Simulation summary

Crystal	Case	Functional	Remark	Result
melt-quenched amorphous InGaZnO4 (quench rate 3 K/ps)	In atom (bonded to 6 O; to 5 O without the defect; 2.69 Å from the defect) at interstitial H (charge +1; as a hydroxyl; nearest metals Zn at 2.4 Å, In at 2.7 Å, Zn at 2.9 Å, Ga at 3.0 Å and Zn at 3.0 Å)	HSE06 on r2SCAN geometries	such values missed their lab check, which had only other elements; a learned potential made the glass; includes a lasting rearrangement of the glass	nuclear quadrupole interaction constant C_Q(¹¹⁵In) 208 MHz
rutile-type TiO2–SiO2 superlattice with (100) interfaces	1 and 1 cation planes in turn, stress-free, space group Cmmm, the ideal rutile cell's axes, single domain at 0 K and fixed strain	LDA	the same calculation in r2SCAN+rVV10 missed its lab check; undoped rutile TiO2 comes out much too soft	out-of-plane dielectric constant between fields of ±1 MV/cm 25.0; ΔP_⊥ at an out-of-plane field of 1 MV/cm 2.13 μC/cm²; energy storage density (ESD) for a cross-plane field of 1 MV/cm 1.06 J/cm³
β-Si3N4(0001) with no adsorbed species	band of the rock of CH3 bonded to N (mixed with the rock of CH3 bonded to C; the 3rd highest in wavenumber of 3 such; 3 modes per cell) at the reacting site after the step Hf(NEtMe)4 → Hf(NEtMe)3* + NEtMe*, 1.5 nm² per periodic cell	rev-vdW-DF2	such values missed their lab check in r2SCAN+rVV10; the product may have lower forms	harmonic vibrational frequency (intensity-weighted average) 1044 1/cm
Ti-site Ag in amorphous Ti35Al15N50	average over sites	r²SCAN	not checked against measurements; a learned potential made the glass; only 1 site gave a value; sites were chosen for an easy hop of the host's atom	defect-pair binding energy with a neighbouring V_Ti (positive: attractive, negative: repulsive) 0.37 eV; ΔE‡ for the hop into a neighboring Ti vacancy 0.86 eV
the reaction BF2* → BF* + F* on W(110)	-	harmonic transition-state theory on RPBE//rev-vdW-DF2	-	decadic logarithm of the forward rate coefficient in s⁻¹ at 200 °C 8.7; decadic logarithm of the forward rate coefficient in s⁻¹ at 300 °C 9.4; decadic logarithm of the forward rate coefficient in s⁻¹ at 400 °C 9.9; lg(k_rev/s⁻¹) at 300 °C, site-normalised, unit coverages 4.7
a vacancy of W beside a vacancy of S in free-standing monolayer 2H-WS2	-	HSE	such sites, shapes and spins missed their lab check	total spin magnetisation (q = +1) 1 Bohr magnetons; total spin magnetisation (q = 0) 0.0 Bohr magnetons; total spin magnetisation (q = -1) 1 Bohr magnetons; total spin magnetisation (q = -2) 0.0 Bohr magnetons
bare Ru(0001)	reaction CoCp(CO)2 → Co(C5H5)(CO)* + CO* (CoCp(CO)2 = dicarbonyl(cyclopentadienyl)cobalt) at a full inhibitor layer of acetylacetone (enol) (bound by Hacac → C5H7O2* + ½ H2; 2.5 per nm²), 1.57 nm² cell	rev-vdW-DF2//r2SCAN+rVV10	not checked against measurements; the inhibitors move aside, over an unknown barrier	ΔE, separated reactants → adsorbed products -1.49 eV
rock salt Al0.75Sc0.25N with Ti on 12.5% of the cation sites and compensating vacancies on 4.17% of the cation sites	stress-free, one quasi-random Al28Sc12Ti6N48 cell	r²SCAN	the same calculation in r2SCAN+rVV10 missed its lab check	ΔE relative to wurtzite 75.0 meV per formula unit